Within r2SCAN+rVV10, InCs6O3 (C2/m, No. 12) is found to have a magnetic moment per atom of 0.00 μB/atom. Within r2SCAN, SnTiHfO6 (P21/c, No. 14) is found to have a magnetic moment per atom of 0.00 μB/atom. ZnNaP (P4/nmm, No. 129) was studied in r2SCAN, where its magnetic moment per atom equals 0.00 μB/atom. Within PBEsol, Zn2CdYP3 (Cmc21, No. 36) is found to have a magnetic moment per atom of 0.00 μB/atom. Within r2SCAN, Tl2WO4 (Pnma) is found to have a magnetic moment per atom of 0.00 μB/atom. Within r2SCAN, Al2SiSe (I-42d, No. 122) is found to have a magnetic moment per atom of 0.00 μB/atom. Cu6Pt (R-3m, No. 166) was studied in r2SCAN, where its magnetic moment per atom equals 0.00 μB/atom. Sn2HfPb3O9 (P-3, No. 147) was studied in r2SCAN+rVV10, where its magnetic moment per atom equals 0.00 μB/atom. CdSiAs2 (Pna21, No. 33) was studied in r2SCAN, where its magnetic moment per atom equals 0.00 μB/atom. MoAlO4 (Cmmm, No. 65) was studied in r2SCAN+U, where its magnetic moment per atom equals 0.00 μB/atom. Within r2SCAN+U, V4Hf3O16 (I-42d, No. 122) is found to have a magnetic moment per atom of 0.00 μB/atom. Within PBEsol, Sc3B3N (Cmcm) is found to have a magnetic moment per atom of 0.00 μB/atom. AlBaGe (P-6m2, No. 187) was studied in r2SCAN, where its magnetic moment per atom equals 0.00 μB/atom. IrBiTe6 (R-3, No. 148) was studied in r2SCAN, where its magnetic moment per atom equals 0.00 μB/atom. Within r2SCAN, Ni5ZnAl3Ge (R3m) is found to have a magnetic moment per atom of 0.00 μB/atom. Within r2SCAN+rVV10, cubic perovskite CdCsBr3 (Pm-3m, No. 221) is found to have a magnetic moment per atom of 0.00 μB/atom. Within r2SCAN, Y4HgMo3O16 (P2/c) is found to have a magnetic moment per atom of 0.00 μB/atom. Ta6Mg3O11 (P-3m1, No. 164) was studied in r2SCAN, where its magnetic moment per atom equals 0.00 μB/atom. Within r2SCAN, Ti2LiN3 (Immm, No. 71) is found to have a magnetic moment per atom of 0.00 μB/atom. TiSc3B8 (P6/mmm, No. 191) was studied in r2SCAN, where its magnetic moment per atom equals 0.00 μB/atom. Within r2SCAN, PtHfO4 (P2/c) is found to have a magnetic moment per atom of 0.00 μB/atom. Mg14Ti7O12N9 (P-3m1) was studied in r2SCAN, where its magnetic moment per atom equals 0.00 μB/atom. Within r2SCAN, NiLu2SrO5 (Pnma, No. 62) is found to have a magnetic moment per atom of 0.00 μB/atom. V2MgN3 (P63/mcm, No. 193) was studied in r2SCAN (remark: the magnetic order is undecided), where its magnetic moment per atom equals 0.01 μB/atom. Within HSE06, Sr6GeN2Se (Pmn21) is found to have a magnetic moment per atom of 0.00 μB/atom. Within r2SCAN, bcc Hg is found to have a magnetic moment per atom of 0.00 μB/atom. Within r2SCAN+rVV10, zinc-blende CdS (F-43m) is found to have a magnetic moment per atom of 0.00 μB/atom. Within r2SCAN, HfZrO4 (I-4m2) is found to have a magnetic moment per atom of 0.00 μB/atom. Within r2SCAN+U, VB2O4 (C2/c) is found to have a magnetic moment per atom of 0.00 μB/atom. Within r2SCANh, GaLuCs2O4 (P63mc, No. 186) is found to have a magnetic moment per atom of 0.00 μB/atom. Within r2SCAN+rVV10, Ba4SrSn5O15 (P4/mmm) is found to have a magnetic moment per atom of 0.00 μB/atom. MgSb2 (I4122) was studied in r2SCAN+rVV10, where its magnetic moment per atom equals 0.00 μB/atom.